{"formula": "perovskite BaZrO3 with 1 Mg for Zr and 2 Nb for Zr in 8 formula units", "case": "lowest arrangement found, stress-free, space group P4/m, pseudocubic axes a ≤ b ≤ c", "xc": "PBEsol on r2SCAN+rVV10 geometries", "remark": "not checked against measurements; its symmetry isn't settled", "average Born effective charge of Nb along the a axis [e]": 7.33, "average Nb Born charge Z* parallel to b [e]": 6.68, "Born effective charge along c averaged over all Nb ions [e]": 6.68, "average Born effective charge of Zr along the a axis [e]": 6.15, "average Zr Born charge Z* parallel to b [e]": 6.26, "Born effective charge along c averaged over all Zr ions [e]": 6.26}
{"formula": "elementary reaction HfBr₄(ads) + SiI₃(ads) → HfBr₃(ads) + SiBrI₃(ads) on the Si-terminated (210) surface of HfSi in the b < c < a setting", "xc": "harmonic transition-state theory on optB88-vdW//rev-vdW-DF2", "remark": "the same calculation in rev-vdW-DF2 missed its lab check on barriers; an adsorbate has partly split; close to its periodic image, so may depend on the cell's size; only an estimate, as no saddle converged; a reactant or product has no intact minimum", "log10 of the forward reaction rate per site in s⁻¹ at unit coverages and 200 °C": 6.6, "log10 of the forward reaction rate per site in s⁻¹ at unit coverages and 300 °C": 7.6, "log10 of the forward reaction rate per site in s⁻¹ at unit coverages and 400 °C": 8.4}
{"formula": "Al(CH₃)₃* → Al(CH₃)₂* + CH₃* on F-precovered, Al-terminated RuAl(100) (13.0 F/nm²)", "case": "surface cell area 1.07 nm²", "xc": "harmonic transition-state theory on optB88-vdW//rev-vdW-DF2", "remark": "the same calculation in rev-vdW-DF2 missed its lab check on clean surfaces' barriers; the surface itself rearranges; the layer rearranges into a higher form than its reference, and a lower one may exist; an earlier saddle may be higher", "log10 of the forward rate constant in s⁻¹ at 200 °C": 10.0, "log10 of the forward rate constant in s⁻¹ at 300 °C": 10.4, "log10 of the forward rate constant in s⁻¹ at 400 °C": 10.6, "common logarithm of the rate constant of the back reaction in s⁻¹ per site, at 300 °C and unit coverages": 3.4}
{"formula": "Si₄O₅N₂ in the amorphous state", "case": "reaction Si-O + H2 → Si-H + H-O of one molecule with one Si-O bond, one typical bond, r = 1.65 Å, θ(Si–O–Si) = 139°, nearest neighbors of attacked Si: 2 O and 2 N, of leaving O: 2 Si", "xc": "r2SCAN+rVV10", "remark": "a learned potential made the glass; the highest of 2 saddles", "zero-point energy correction to the transition-state energy relative to the free gas and the empty glass [eV]": 0.15}